Calculated properties

PBE+D3(BJ) run on Mg₂CdZnO₄ (P4/mmm), P_O defect (next to 2 Cd and 4 Mg), 1 in 16 finished: calculated widest gap near the Fermi level = 0.246 eV, calculated gap between filled and empty levels = 0.000 eV
DFT-PBE run on Zr2VCoH6 (Amm2) finished: lattice constant a = 4.432 Å, lattice constant b = 3.576 Å, lattice constant c = 10.59 Å
DFT-PBE run on IrNiGe2 (Pmn21), (100) surface, 3.6 Å film finished: work function = 4.6 eV
DFT-PBE run on ScBi₂AlO₆ (R3) (remark: doubtful: it includes the strain energy of another functional's geometry) finished: energy of formation = -2.2 eV per atom
DFT-PBEsol run on CoCu (P6̄m2), (112̄0) surface plane, 7.4 Å film finished: surface energy = 2.3 J/m²
MACE-MPA-0 (machine-learned potential) run on Sc3AlIn2N6 (C2/m) finished: shear modulus (Hill average) = 121.1 GPa, Young's modulus (Hill average) = 300.5 GPa
DFT-PBEsol run on strontium orthotitanate (Sr₂TiO₄) (Immm), Va_O (q = 0) defect (site 3 of 3), under -0.75% of biaxial strain in the (100) plane, 35-atom cell, from the pure elements finished: defect formation energy = 5.8 eV
DFT-r2SCAN run on Cd₂HgSeTe₂ (P3m1), As_Te defect (next to 3 Cd and 1 Hg), 25% As finished: lattice constant a = 4.449 Å, lattice constant c = 11.15 Å, mean distance from the doped site to its 4 nearest neighbours = 2.635 Å, change in volume per atom = -4.006 %
DFT-PBEsol run on HfTi3O8 (C2/m), neutral O vacancy (site 3 of 3), 36-atom cell finished: mean outward shift of the defect site's first shell of neighbours = 0.278 Å, largest shift of a host atom = 0.339 Å
DFT-PBE run on CdS (R3m), N substituting for S (site 3 of 7), 14.3% N finished: lattice constant a = 4.118 Å, lattice constant c = 70.97 Å, mean distance from the doped site to its 4 nearest neighbours = 2.374 Å, change in volume per atom = -5.064 %
DFT-PBE run on SnSi₂ (P3m1), (112̄0) surface plane, 8.3 Å film, hydrogen-capped finished: ionization potential = 4.7 eV
DFT-PBE run on Sc3InN4 (R-3m), (11-20) surface, 6.4 Å film finished: ionization potential = 4.0 eV
DFT-PBEsol run on TiNbSi₄ (F222), (110) surface plane, 6.2 Å film finished: mean distance to the nearest neighbour = 2.447 Å, distance between the film's outermost nuclei = 5.568 Å, shortest distance between two atoms = 2.380 Å
DFT-PBE run on Pb3CdTe4 (C2/m), (100) surface, 7.3 Å film (remark: doubtful: it includes the strain energy of another functional's geometry) finished: surface energy = 0.4 J/m²
DFT-PBEsol run on lanthanum hexaboride (LaB₆) (Pm3̄m), Va_B (q = 0) defect, 28-atom cell finished: density of states within about 0.4 eV of the Fermi level = 0.177 states/eV per atom
WC run on NbW (Cmmm), (010) surface plane, 4.5 Å film (remark: doubtful: it includes the strain energy of another functional's geometry) finished: surface energy = 2.9 J/m²